Simulation summary

We ran r2SCAN+D3(BJ)+SOC on Rh_Zn (q = 0) (next to 4 Rh and 8 Zn) in Zn5Cu2Rh (C2/m, no. 12) (32-atom cell, from the pure elements) (remark: doubtful: it includes the strain energy of another functional's geometry) and found that its E_f is -0.23 eV.
We ran r2SCAN+rVV10 on a neutral S-on-Mo antisite (next to 5 S and 1 Se) in Mo5S6Se4 (Cm) (30-atom cell, from the pure elements) and found that its E_f is 6.14 eV.
We ran PET-OMAD-S (machine-learned potential) on Vac_V (q = 0) (site 1 of 2) in GaV3N (Cmcm, no. 63) (30-atom cell, from the pure elements) and found that its E_f is 2.18 eV.
We ran MACE-MPA-0 (machine-learned potential) on Nb_Pd (q = 0) in PdFe2Nb (P4/mmm, no. 123) (32-atom cell, from the pure elements) and found that its E_f is 1.17 eV.